PBE0-D3(BJ) on r2SCAN+rVV10 geometries predicts that the reaction Si-O + H2O → Si-OH + H-O of one molecule with one Si-O bond in bond-switching model of amorphous SiO<sub>2</sub> at normal density (lowest found in a search over such bonds) (remark: barely checked against measurements; the glass is a bond-switching model; probably about 0.2 eV too low, to judge by coupled cluster on molecules; the attacked bond doesn't fully break) has a transition-state energy (relative to the free gas and the empty glass) of 0.38 eV.

r2SCAN+rVV10 gives an isolated GaN(0001) slab of 7 cation planes built from the P6_3mc wurtzite phase (bare) (remark: not checked against measurements) a mean cation Bader charge in cation layer 7 (counted from the polarization's positive face) of 1.65 e.